{"compound": "CrPt5 (1 1 0) surface", "space_group": "P4/mmm", "system": "7.7 Å film", "method": "HSE", "remark": "doubtful: it includes the strain energy of another functional's geometry", "surface formation energy [J/m²]": 1.9}
{"compound": "Ca2CuAl3", "space_group": "P6_3/mmc", "method": "r²SCAN", "mean atomic volume [Å^3/atom]": 20}
{"compound": "Rb2TcBr2I4", "space_group": "C2/m", "system": "(110) surface, 12.3 Å film", "method": "r²SCAN+D3(BJ)", "vacuum work function [eV]": 5.4}
{"compound": "Rb", "space_group": "I4/mmm", "system": "(001) surface, 16.0 Å film", "method": "HISS", "computed E_g [eV]": 0.0, "measured": "bulk Rb (phase not stated): band gap 0 eV (a metal, no gap)"}
{"compound": "Cr8Rh (1 0 1) surface", "space_group": "I4/mmm", "system": "10.8 Å film", "method": "GGA-PBEsol", "surface formation energy [J/m²]": 3.4}
{"compound": "SnGeSb4Te8", "space_group": "Pm", "system": "sheet, 1 layer", "method": "SCAN+rVV10", "remark": "doubtful", "ionisation energy [eV]": 5.3}
{"compound": "CsMo3S3 (0001) surface", "space_group": "P6_3/m", "system": "4.4 Å film", "method": "r²SCAN", "surface formation energy [J/m²]": 0.9}
{"compound": "Ta2Nb9 (0 0 1) surface", "space_group": "C2/m", "system": "18.6 Å film", "method": "vdW-DF2", "density of states N(E) averaged over approximately E_F ± 0.2 eV [states/eV per atom]": 1.389}
{"compound": "MoPd6Zn", "space_group": "P4/mmm", "system": "neutral Zn-on-Mo antisite (ZnMo), 32-atom cell, from the pure elements", "method": "LDA", "remark": "doubtful: it includes the strain energy of another functional's geometry", "E_f [eV]": -0.9}
{"compound": "Cu7Al3", "space_group": "C2/m", "system": "(110) surface, 10.7 Å film", "method": "HSE", "remark": "doubtful: it includes the strain energy of another functional's geometry", "surface formation energy [J/m²]": 1.6}
{"compound": "CaCO3-IIIb (0 0 1) surface", "space_group": "P-1", "system": "12.4 Å film", "method": "MACE-MPA-0 (machine-learned potential)", "surface formation energy [J/m²]": 0.5, "measured": "CaCO3 (R-3c): surface energy 0.23 J/m² (single crystal, solid-vapour)"}
{"compound": "CuBiHfS4", "space_group": "Imma", "system": "neutral S self-interstitial (S_i), 28-atom cell", "method": "r²SCAN", "maximum host-atom displacement [Å]": 0.925}